First-principles data

Formula, Space group, System, Theory, Remark, Result
GeSb4S7, P-3m1, -, hybrid DFT (HSE06), -, computed largest energy gap near the Fermi level 0.790 eV; computed energy of the lowest unoccupied state relative to the highest occupied state 0.790 eV
LiCaAlN2, P21/c, "Bi substituting for Ca, 1 in 8", hybrid DFT (HSE06), -, a 5.834 Å; lattice parameter b 6.877 Å; c lattice constant 5.793 Å; average nearest-neighbor distance at the 12-coordinate dopant site 2.845 Å; relative variation of the volume per atom 2.470 %
Ru2NiGeSi2, P4/mmm, "(110) surface, 6.3 Å film", vdW-DF2, -, D(E) averaged from about 0.2 eV below to about 0.2 eV above EF 0.485 states/eV per atom
La3Y5Bi4As2Te2, Cm, -, DFT (r2SCAN), -, volumetric mass density 7.001 g/cm³; mean nearest-neighbor separation 3.076 Å; a 15.41 Å; lattice parameter b 8.878 Å; c lattice constant 8.912 Å; conventional-cell β 125.1 °
ScTa2Ga4, -, "(101) film, about 13 Å thick (on the ordered crystal's own axes), with In for the outermost Ga", DFT (LDA), -, D(E) averaged from about 0.2 eV below to about 0.2 eV above EF 0.697 states/eV per atom
Cs2PdTeO6 (11-20) surface, P-3m1, 6.4 Å thin film, DFT (r2SCAN), -, EA 3.58 eV
ZrRh5Al4, P4/mmm, "(101) surface, 8.7 Å film", vdW-DF3-opt1, -, D(E) averaged from about 0.2 eV below to about 0.2 eV above EF 0.446 states/eV per atom
Au2Al (110) surface, Fm-3m, 12.7 Å thin film, r²SCAN+SOC, -, work function 4.80 eV
Pb4SnSTe4 (010) surface, Cm, 4.6 Å thin film, DFT (PBEsol), -, EA 3.62 eV
La3Ir7Rh2, C2/m, "Co-on-Rh substitution, 1-in-6 replacement", DFT (PBEsol), -, substitutional energy 0.32 eV
Au3SnBi3, R-3, -, hybrid DFT (HSE06), doubtful: it includes the strain energy of another functional's geometry, formation enthalpy 0.05 eV atom⁻¹
ordered Ga1.5Al0.5NP, Amm2, "Pb-on-Al substitution, 1-in-4 replacement", SCAN+rVV10, -, total magnetization of the cell 0.926 Bohr magnetons; maximum atom-resolved spin moment 0.173 Bohr magnetons
Ga2Al2NP3, Cm, -, WC, -, computed Eg 0.32 eV
pyrite platinum pernitride, -, "Ni-on-N substitution, 1-in-16 replacement", rMS-RPBEl, doubtful: it includes the strain energy of another functional's geometry, substitutional energy 3.37 eV
Ir5Pt (101) surface, P4/mmm, 10.6 Å thin film, r²SCAN+SOC, -, work function 5.09 eV
CaYSeS, R3m, "neutral Y self-interstitial, 28-site supercell, all Δμ = 0 relative to the elemental phases", vdW-DF2, doubtful: it includes the strain energy of another functional's geometry, energy of formation 6.40 eV
TaNbPt2Si2, Pmn21, -, DFT (r2SCAN), -, "D(E) averaged from about 0.4 eV below to about 0.4 eV above EF 0.502 states/eV per atom; E_mix (ref. NbPtSi and TaPtSi, both Pnma) -1.961 meV atom⁻¹"
Pd5CuIn2, Pbam, "neutral In-site vacancy, 32-atom simulation cell", DFT (r2SCAN), -, D(E) averaged from about 0.4 eV below to about 0.4 eV above EF 0.476 states/eV per atom
MgZnS2, P-4m2, "In substituting for Zn, 1 in 8", DFT (PBEsol), -, total magnetization of the cell 0.926 Bohr magnetons; maximum atom-resolved spin moment 0.212 Bohr magnetons
Bi2InFeO6, R3, -, DD-r²SCANH, -, computed largest energy gap near the Fermi level 3.300 eV; computed energy of the lowest unoccupied state relative to the highest occupied state 3.300 eV; maximum atom-resolved spin moment 4.188 Bohr magnetons
In4Ga2N5As, P1, "Pb substituting for Ga (4-fold site), 1 in 4", DFT (PBEsol), -, D(E) averaged from about 0.4 eV below to about 0.4 eV above EF 0.075 states/eV per atom
TaRuAu, I4mm, "Ni-on-Au substitution, 1-in-9 replacement", TPSS, -, computed energy of the lowest unoccupied state relative to the highest occupied state 0.000 eV
Zr2O, P312, "neutral O-site vacancy (site 3 of 5), 36-atom simulation cell", hybrid DFT (HSE06), -, D(E) averaged from about 0.4 eV below to about 0.4 eV above EF 0.320 states/eV per atom
PbSnS2 (10-10) surface, P-3m1, 8.3 Å thin film, HISS, "doubtful: the cells may differ in a second way, such as a distortion that only some of them made, so their differences needn't come from the stated change", computed direct band gap 0.988 eV